[VASP (PBEsol)] GaP, doped with 10^18.5 cm⁻³ C, grown at 1000 °C with anion share 0.2 and 10^−2 bar of hydrogen, annealed at 500 °C: log10 of the holes per cm³ = 18.41, acceptor level = 0.0392 eV, supersaturation = 0.676 eV
[our DFT code (r2SCAN)] 4H-SiC, doped with 10^19 cm⁻³ Al, grown at 1500 °C with anion share 0.5 and 10^−1 bar of hydrogen, annealed at 1200 °C (remark: hydrogen from H2 or its compound with the anion, whichever gives it the lower chemical potential): log10 of the holes per cm³ = 18.25, acceptor level = 0.160 eV, log10 of the compensating charge per cm³ = 12.95, supersaturation = -0.546 eV
[VASP (PBEsol with hybrid band edges)] WSe2:Nb ([Nb] = 10^20.6 cm⁻³, growth temperature 1100 °C, anion share 0.65): log10 of the holes per cm³ = 20.60, log10 of the solubility per cm³ = 20.86, supersaturation = -0.171 eV
[our DFT code (r2SCAN)] Si, doped with 10^19.55 cm⁻³ Ga, grown at 575 °C: log10 of the holes per cm³ = 19.55, supersaturation = 0.0826 eV
[VASP (PBEsol with hybrid band edges)] GaAs, doped with 10^20.5 cm⁻³ Zn, grown at 1000 °C with anion share 0.8 and 10^−2 bar of hydrogen, annealed at 500 °C: log10 of the holes per cm³ = 20.32, log10 of the solubility per cm³ = 20.49, supersaturation = 0.00305 eV
[VASP (PBEsol with hybrid band edges)] N-doped (10^16 cm⁻³) ZnTe alloyed with 10% ZnSe and grown at 1000 °C with an anion share of 0.4: log10 of the holes per cm³ = 17.10, log10 of the compensating charge per cm³ = 14.37, supersaturation = -0.222 eV
[VASP (PBEsol with hybrid band edges)] Zn-doped (10^16.7 cm⁻³) GaAs alloyed with 20% GaP and grown at 1000 °C with an anion share of 0.4: log10 of the holes per cm³ = 16.69, supersaturation = -1.46 eV
[HSE (33% exact exchange) defect energies in mass action] ZnTe with 45% CdTe, doped with 10^20.7 cm⁻³ Li and 10^19.5 cm⁻³ S, grown at 1000 °C with anion share 1: log10 of the holes per cm³ = 19.57, log10 of the compensating charge per cm³ = 19.94, log10 of the solubility per cm³ = 20.80, supersaturation = -0.0167 eV
[our DFT code (r2SCAN)] 500 °C-annealed MoS2 with a WS2 content of 10% and tantalum doping of 10^20.2 cm⁻³ (growth conditions: 1100 °C, anion share 0.75, 10^−2 bar hydrogen) (remark: hydrogen from H2 or its compound with the anion, whichever gives it the lower chemical potential): log10 of the holes per cm³ = 20.20, acceptor level = 0.0992 eV, log10 of the solubility per cm³ = 20.86, supersaturation = -0.462 eV
[our DFT code (r2SCAN)] GaAs, doped with 10^16.4 cm⁻³ Mg, grown at 500 °C with anion share 0.5 and 10^−1 bar of hydrogen, annealed at 400 °C: log10 of the holes per cm³ = 16.39, supersaturation = -0.541 eV
[HSE06 defect energies with mass action] WS2, doped with 10^20.5 cm⁻³ Ta, grown at 950 °C with anion share 0.7 and 10^−3.5 bar of hydrogen, annealed at 425 °C (remark: hydrogen from H2 or its compound with the anion, whichever gives it the lower chemical potential): log10 of the holes per cm³ = 20.50, supersaturation = -0.0951 eV
[VASP (PBEsol)] 4H polytype of SiC containing 10^16.2 In dopant atoms/cm³ after 1400 °C growth in a 10^−4 bar hydrogen ambient with anion share 0.9 followed by annealing at 1250 °C (remark: hydrogen from H2 or its compound with the anion, whichever gives it the lower chemical potential): log10 of the holes per cm³ = 15.45, acceptor level = 0.274 eV, log10 of the solubility per cm³ = 12.29, supersaturation = 1.30 eV